Calculated properties

Crystal; Symmetry; System; Functional; Remark; Result
[WO₂Cl(OH)₃]²⁻ in aqueous solution; -; distorted octahedral, singlet; B3LYP-D4/C-PCM with no outer waters; -; "O-H bond length of the most positive H 0.969 Å; zero-point energy 120.1 kJ/mol; coordination number of W 6"
amorphous InGaO_x (In/Ga = 1/2); -; "Ga atom (neighbours O at 1.85, 1.87 and 1.89 Å; nearest metal In at 2.91 Å; 1.8 Å from the defect) with the most spin in its sphere at an O vacancy (charge +1; the missing O was bonded to 1 In and 2 Ga; nearest metals Ga at 1.8 Å, Ga at 2.0 Å, In at 2.3 Å, In at 3.3 Å and Ga at 3.5 Å)"; HSE06 on r²SCAN geometries; "not checked against measurements; a learned potential made the glass; it may ionize in a larger cell; this method's Ga and In couplings were 30 to 70% too small in two measured radicals; the isotropic part lacks core polarization; this form is never the stable one in HSE06"; "isotropic ⁶⁹Ga hyperfine coupling 2540 MHz; principal ⁶⁹Ga hyperfine value (smallest in size) 2478 MHz; principal ⁶⁹Ga hyperfine value (middle in size) 2481 MHz; principal ⁶⁹Ga hyperfine value (largest in size) 2661 MHz"
wurtzite GaN; P63mc; interstitial Au, in its lowest form at each charge; HSE; "a charge isn't stable at this strain; not checked against measurements"; "transition level above the valence band top at a hydrostatic volume change of +1.5% (+1/0) 3.159 eV; transition level above the valence band top at -2% biaxial strain in the (001) plane (+1/0) 3.466 eV"
thermal ALD of Al3Ta on Al-terminated Al3Ta(110) from TaBr5, then AlI3, then H2; -; doses: 10 Pa for 2 s then 100 Pa for 10 s then 100 Pa for 10 s, with 5 s purges; a mean-field microkinetic model on optB88-vdW//rev-vdW-DF2 (worse than guessing on published processes); "this model missed its lab check; saturation is unsure, as dense layers rebuild the surface; no growth of Al3Ta; that may be false, as this functional puts deposition too far uphill"; "net Al growth per cycle (300 °C) 0.00 atoms/nm²; net Ta growth per cycle (300 °C) 0.00 atoms/nm²; net Al growth per cycle (400 °C) 0.00 atoms/nm²; net Ta growth per cycle (400 °C) 0.017 atoms/nm²"
O_i in a-In-Zn-O (In:Zn = 1:5); -; at a site where it rests at charge 0 as a peroxide ion, with O bonded to Zn at 1.99 Å, In at 2.21 Å, and O bonded to Zn at 2.03 Å, In at 2.20 Å, In at 2.47 Å; HSE; "a learned potential made the glass; not checked against measurements, and a related check on crystals missed; a single hole may be bound too weakly; one site in one model; includes a lasting rearrangement of the glass"; "transition level below conduction band (0/-1) 0.28 eV; transition level below conduction band (-1/-2) 1.16 eV; transition level above valence band (0/-1) 1.84 eV; transition level above valence band (-1/-2) 0.96 eV"
gas-phase dissociative ionization e⁻ + nOctSH → CH3CH2CH2CH2CH2CH2CH2CHSH + H⁺ + 2 e⁻; -; parent molecule: 1-octanethiol; PBE0-D3(BJ)//ωB97X-D3(BJ); not checked against measurements; thermochemical threshold energy at 0 K 17.43 eV
aqueous equilibrium [CeF6]²⁻ + F⁻ ⇌ [CeF7]³⁻; -; -; ωB97M-V/SMD//B3LYP-D4 with 12 explicit outer waters; "this method missed its lab check; the method's mean absolute error on like measurements is 1.8 log units"; "log10 of the binding constant at 25 °C 0.7; standard Gibbs energy of reaction at 25 °C -3.9 kJ/mol"
polar orthorhombic (Pca21) Hf0.5Zr0.5O2 with Ge on 6.25% of the cation sites; -; clamped to the polar phase's (001) plane at -2% biaxial strain, in its own lowest orientation, one quasi-random Hf15Zr15Ge2O64 cell; r²SCAN+rVV10; -; "mean Bader charge of Ge 2.51 e; mean Bader charge of Hf 2.73 e; mean Bader charge of Zr 2.69 e; mean Bader charge of O -1.35 e"
2H-WS2; P63/mmc; interstitial H, in the growth that favours it most, with chemical potentials relative to the elements of -0.71 eV for H; r²SCAN+rVV10 with HSE06 band edges; not checked against measurements; "formation energy with Fermi level at valence band top (charge +1) 1.57 eV; formation energy with Fermi level at valence band top (charge 0) 2.56 eV; formation energy with Fermi level at valence band top (charge -1) 3.74 eV; formation energy with Fermi level in mid gap 2.36 eV"
A-lanthanum oxide; -; F-Si pair (F(O)–Si(La)), in its lowest form at each charge; HSE; not checked against measurements; "relaxation volume (charge +2, Fermi level at the valence band top) 0.5 Å³; relaxation volume (charge +2, Fermi level at the conduction band bottom) 2.2 Å³; slope of the formation energy with tensile biaxial strain in the (001) plane (charge +2, Fermi level at the valence band top) 242 meV/%; slope of the formation energy with tensile strain under uniaxial stress along [100] (charge +2, Fermi level at the valence band top, minimum over orientations) 2 meV/%; slope of the formation energy with tensile strain under uniaxial stress along [100] (charge +2, Fermi level at the valence band top, maximum over orientations) 62 meV/%"
bare CoSi2(111), ending in a Si-Co-Si trilayer; -; "C atom (bonded to 2 H, N and C; one of 4 alike) of intact adsorbed Hf(NEtMe)4, coverage 0.91 per nm²"; r²SCAN on r²SCAN+rVV10 geometries; "the hole is probably overscreened in this small cell; a charge-transfer final state, so the main line may lie higher"; "Bader charge of C (with the core hole, counting its charge) -0.70 e; adsorbate's gain of Bader electrons with the core hole (which overstates the charge transfer) 0.62"
CoSi; P213; Hf on Co's site; GGA-PBEsol; "not checked against measurements; may not be converged with the cell's size"; "formation energy relative to that of Hf's most stable site (extreme Co-rich limit, where a native defect costs no energy) 3.99 eV; formation energy relative to that of Hf's most stable site (extreme Si-rich limit, where a native defect costs no energy) 0.00 eV; formation energy relative to that of Hf's most stable site (chemical potentials midway between their two extremes) 1.95 eV"
Si at the Σ11 (332)[1-10] symmetric tilt grain boundary in bcc Mo; -; substituting for Mo, 4.3 solute atoms per nm²; r²SCAN; the solute changed the boundary's structure; "shortest Si-Mo distance 2.48 Å; Bader charge of the Si solute -0.58 e; expansion normal to the boundary, relative to the clean one -0.19 Å"
free-standing (001) slab of polar orthorhombic (Pca21) HfO₂ with 2 cation layers; -; polar axis c, with 1 × (F⁻ added on the positive face and O replaced by F on the negative face) per 26 Å² cell, faces named by its polarization as cut; r²SCAN+rVV10; "not checked against measurements; the film left that phase as it relaxed, and what it became depends on the search"; "mean cation Bader charge in cation layer 1 (counted from the polarization's positive face) 2.59 e; mean cation Bader charge in cation layer 2 (counted from the polarization's positive face) 2.62 e"
Σ9 (221)[1-10] symmetric tilt grain boundary in rock-salt ZrN; -; -; r²SCAN; not checked against measurements; "work of separation to the crystal's plain, relaxed faces 3.02 J/m²; work of cleaving the perfect crystal on the boundary's planes 5.17 J/m²"
surface reaction HI* + O* → OH* + I* on the Al/Ni-terminated NiAl(110) surface; -; -; harmonic transition-state theory on optB88-vdW//rev-vdW-DF2; "the same calculation in rev-vdW-DF2 missed its lab check on barriers; no saddle, as the path falls straight to the products"; "log10 of the forward rate constant in s⁻¹ (200 °C, per site at unit coverages) 11.3; log10 of the forward rate constant in s⁻¹ (300 °C, per site at unit coverages) 11.3; log10 of the forward rate constant in s⁻¹ (400 °C, per site at unit coverages) 11.3; log10 of the backward rate constant in s⁻¹ (300 °C, per site at unit coverages) 3.9"
pentatitanium trisilicide; #193; solute Ru atoms, rich limits set by the pure elements or spontaneous vacancies, ignoring other compounds; PBEsol on r²SCAN geometries; not checked against measurements; "equilibrium activation energy of diffusion as an interstitial, from its most stable site (Ti-rich) 1.79 eV; equilibrium activation energy of diffusion as an interstitial, from its most stable site (Si-rich) 2.90 eV"
gas-phase ligand exchange Cu(hfac)(vtms) + AlH3 → CuH(vtms) + AlH2(hfac); -; hfac: hexafluoroacetylacetonate, vtms: vinyltrimethylsilane, SiC5H12; transition-state theory with Eckart tunneling on PW6B95-D3(BJ)//ωB97X-D3(BJ); "not checked against measurements; in ωB97M-V at 300 °C it's limited by collisions, so only an upper bound; overstated, as the saddle lies below the reactants"; "log10 of the rate constant in cm³ molecule⁻¹ s⁻¹ (100 °C, high-pressure limit) -9.4; log10 of the rate constant in cm³ molecule⁻¹ s⁻¹ (200 °C, high-pressure limit) -9.3; log10 of the rate constant in cm³ molecule⁻¹ s⁻¹ (300 °C, high-pressure limit) -9.3; log10 of the rate constant in cm³ molecule⁻¹ s⁻¹ (400 °C, high-pressure limit) -9.2"
β-PbLi; -; (001) top surface, current in that plane and perpendicular to [100], single crystal with fully diffuse surfaces; PBEsol + a Boltzmann size-effect model; "not checked against measurements; its bulk resistivity comes from a calculation that missed its lab check; the phonons aren't converged; the lattice has imaginary phonons at 295 K in one or more functionals"; "square-wire resistivity at 295 K (5 nm wide) 20.7 μΩ cm; square-wire resistivity at 295 K (10 nm wide) 16.6 μΩ cm; square-wire resistivity at 295 K (20 nm wide) 14.6 μΩ cm"
amorphous Ta₂O₅ film surface with an areal OH density of 4.7/nm²; -; "MoO2Cl2 adsorbed on a full inhibitor layer of (dimethylamino)trimethylsilane (bound by SiMe3(NMe2) + H* → SiC3H9* + C2H7N; 3.9 per nm²), less one molecule per cell,, 1.27 nm² cell"; transition-state theory on r²SCAN+rVV10; "not checked against measurements; one patch of a glass that a learned potential made; the slab has a lower form; with estimated vibrations"; "Arrhenius activation energy of molecular desorption (400 °C) 0.80 eV; log10 of the prefactor of molecular desorption in s⁻¹ (400 °C) 17.5; log10 of the rate constant of molecular desorption in s⁻¹ (250 °C) 9.8; log10 of the rate constant of molecular desorption in s⁻¹ (400 °C) 11.5; log10 of the rate constant of molecular desorption in s⁻¹ (550 °C) 12.6"
RhCl adsorbed on Rh(111) precovered with 6.0 O per nm²; -; 1.01 nm² cell; rev-vdW-DF2; this method missed its lab check on clean surfaces; "formation energy (against Rh(s), HCl(g) and H2(g)) 0.36 eV; change in adsorption energy from the clean surface (positive if weaker) 0.13 eV"
reaction Al(C2H5)2(EtCp)* → Al(C2H5)2* + (EtCp)* on Al/Ir-terminated IrAl(110); -; -; rev-vdW-DF2; -; "Al-C distance in the transition state (breaking bond) 2.67 Å; magnitude of the transition state's imaginary frequency (rigid slab) 176 cm-1; net Bader charge on the adsorbate in the transition state 0.43 e; zero-point correction to the forward barrier -0.02 eV"
gaseous SeHMe; -; name: hydrido(methyl)selenium; ωB97X-D3(BJ); -; "Se-H distance (center to ligand) 1.464 Å; Se-C distance 1.946 Å; C-Se-H angle 96 degrees"
dissociation of adsorbed Ti(NH₃)I₄ into adsorbed Ti(NH₂)I₄ and H on the N/Ti-terminated TiN(100) surface; -; -; RPBE//rev-vdW-DF2; this method puts whole depositions too far uphill; reaction energy (each species adsorbed separately) 0.73 eV